Simulation summary

DFT (r2SCAN) predicts that a (100) slab of low-temperature Ru2Ge3 (Ge-terminated, with Ge and Ru beneath, from the bulk band edges) has an ionization potential (IP) of 4.7 eV.
hybrid DFT (HSE06) gives a (100) slab of perovskite strontium tantalum oxynitride (I4/mcm) (O-terminated, with SrTaN beneath, from the bulk band edges) an ionization potential (IP) of 5.4 eV.
r2SCAN+U gives the (100) surface of SrFeP2O7 (P21/c) (ending in SrO over PO, from the bulk band edges) an ionization potential (IP) of 4.1 eV.
DFT (r2SCAN) predicts that the (100) surface of Hf3GeO8 (P-43m) (ending in 2 O over 2 Hf, from the bulk band edges) has an ionization potential (IP) of 8.1 eV.
r2SCAN+U predicts that a (101) slab of VZnO3 (Cmcm) (VZnO3-terminated, with VZnO3 beneath, from the bulk band edges) has an ionization potential (IP) of 5.5 eV.
DFT (r2SCAN) gives a (010) slab of CrY4OS6 (Pmn2_1) (terminated by 2 S, with Y and YO beneath, from the bulk band edges) an ionization potential (IP) of 4.6 eV.
hybrid DFT (HSE06) predicts that a (110) slab of bismuth nickel oxide (P2_1/m) (O-terminated, with Bi2O beneath, from the bulk band edges) has an ionization potential (IP) of 5.2 eV.
DFT (r2SCAN) gives a (010) slab of Sr2PtO8H8 (P2_1/c) (H-terminated, with O beneath, from the bulk band edges) an ionization potential (IP) of 5.0 eV.
DFT (r2SCAN) predicts that a (100) slab of BiNdBa2O6 (C2/m) (terminated by 2 O, with NdBi beneath, from the bulk band edges) (remark: 4f levels left out) has an ionization potential (IP) of 5.4 eV.
DFT (r2SCAN) gives a (11-20) slab of GaZnAsS (R3m) (GaZnAsS-terminated, with GaZnAsS beneath, from the bulk band edges) an ionization potential (IP) of 5.3 eV.
r2SCAN+rVV10 gives a (012) slab of FeBa12Si3S20 (Pm) (terminated by 2 Ba, with 2 S, Ba2S2, 4 S, 2 Ba, Si2S2 and SiS2 beneath, from the bulk band edges) an ionization potential (IP) of 4.2 eV.
r2SCAN+rVV10 gives the (210) surface of Ba6ZrS8 (Fm-3m) (ending in S over Ba2ZrS2, from the bulk band edges) an ionization potential (IP) of 5.2 eV.